Computed values

HSE06 hybrid DFT gives Zn2Mg2S3Se [P3m1] a calculated lowest direct band-gap energy E_dir of 3.067 eV.